Calculations on Si: the Si(001) surface with 1 Ge and 2 Si added, structure 4d9f92 with PBEsol yield an energy relative to the initial configuration of -0.26 eV. Calculations on HfO2: polar orthorhombic HfO2 with 1 Si, 1 Y and 1 H added, and 2 Hf removed, structure 10c5c9 with PBEsol yield an energy relative to the initial configuration of 0.67 eV.